First-principles data

clean ruthenium (0001) versus OH-terminated amorphous SiO2 (4.1 OH/nm²), initial uptake of (ethylcyclopentadienyl)(pyrrolyl)ruthenium after the inhibitor acetic acid (100 Pa; a layer with a one-molecule gap in each cell wherever it stays), under 10 Pa of precursor / transition-state theory on rev-vdW-DF2//r2SCAN+rVV10 (no better than guessing on published processes) (remark: this method missed its lab check on sticking probabilities; first steps on ideal surfaces, not a film's selectivity; one patch of a glass that a learned potential made; the slab has a lower form; this approach missed its lab check on selectivity; uptake on Ru(0001) is rough; uptake on SiO2 may be too low) / log10 of the uptake rate ratio of Ru(0001) to SiO2 at 150 °C -9.4